| compound | space group | system | theory | result |
|---|---|---|---|---|
| Y4Mg | I4/mmm | - | r2SCAN | reflectance (450 nm) 54 %; reflectance (550 nm) 51 %; reflectance (633 nm) 47 %; reflectance (650 nm) 46 % |
| BaPtSn2Ge | I4mm | 119Sn Mössbauer spectrum | r2SCAN | isomer shift against CaSnO3 or SnO2 (Sn) 2.18 mm/s; quadrupole splitting (Sn) -1.62 mm/s; field gradient Vzz (Sn) 19.4 ×10²¹ V/m²; field gradient's asymmetry (Sn) 0.23 |